Simulation summary

Mg₃N₂ [No. 194], (0001) biaxial strain, ε = -0.75% by SG4 → lowest Γ-point phonon frequency excluding acoustic modes (imaginary reported as negative) 136.2 cm⁻¹
Sc2GaAlN4 [I-4] by DFT-PBEsol → lowest Γ-point phonon frequency excluding acoustic modes (imaginary reported as negative) 220.9 cm⁻¹, mean electronic dielectric constant ε∞ 6.233, direction-averaged lattice contribution to the thermal conductivity at 300 K 33.24 W/(m·K), lattice thermal conductivity perpendicular to the c axis at 300 K 32.47 W/(m·K), c-axis lattice thermal conductivity at 300 K 34.79 W/(m·K), mean phonon thermal conductivity κph at 300 K, excluding phonon-isotope scattering 33.69 W/(m·K)